TiSn2Se6 in C2/m, sheet, 1 layer | PET-MAD-S 1.6 (machine-learned potential) (remark: doubtful: it includes the strain energy of another functional's geometry) | E_form: -0.66 eV per atom
In2Ga2P3As in R3m, Se substituting for P (next to 3 Ga and 1 In), 1 in 12 | r2SCAN (remark: doubtful) | energy of substitution: 0.27 eV
C15 ZrMo2 in Fd-3m, Hf substituting for Zr, 12.5% Hf | r2SCAN | DOS within ~0.4 eV of EF: 0.556 states/eV per atom
monoclinic TaWMoSi6 in No. 8, neutral H_i defect, pure-element reservoirs, 27-atom supercell | PBEsol | energy of formation: 0.60 eV
PtNiGeSi in P21, (100) surface, 9.7 Å film | AM05 | DOS within ~0.2 eV of EF: 0.461 states/eV per atom
rhombohedral Pb4SnSeTe4 (11-20) surface in No. 160, t_film = 6.9 Å | PET-OMAD-S (machine-learned potential) | E_surf: 0.49 J/m^2
Y2Si2O7 in P21/m, Al substituting for Si (site 2 of 2), 1 in 8 | MACE-MPA-0 (machine-learned potential) | energy of substitution: 1.38 eV
BiSbSe2Te, sheet | LDA | ionization potential (IP): 5.75 eV
CsRbAs2O4 in Pmc21 | PBE+D3(BJ) | E_form: -1.52 eV per atom
rhombohedral Zn3S2Se in No. 146 | PBEsol | calculated widest gap in the density of states around EF: 1.726 eV | calculated E_gap (HOMO-LUMO): 1.726 eV
stranskiite (CuZn2As2O8), (001) surface plane, t_film = 12.6 Å | r2SCAN | average nearest-neighbor distance: 1.745 Å | distance between the top and bottom atomic planes of the slab: 11.04 Å | smallest interatomic separation: 1.665 Å
Al4AsP2Sb in Cm | PET-OMat-S (machine-learned potential) | mean atomic volume: 23.6 Å³ per atom
monoclinic AlIn2GaN4 in No. 8 | PET-OMAD-S (machine-learned potential) | mean atomic volume: 13.1 Å³ per atom
trigonal InAl2P2As in No. 156 | MACE-MPA-0 (machine-learned potential) | mean atomic volume: 23.4 Å³ per atom
monoclinic Ge2SiN4 in No. 6 | revPBE+D3(BJ) | calculated widest gap in the density of states around EF: 2.704 eV | calculated E_gap (HOMO-LUMO): 2.704 eV
rhombohedral Sb2SSeTe in No. 160, neutral Te_S defect, pure-element reservoirs, 35-atom supercell | LDA | energy of formation: 0.85 eV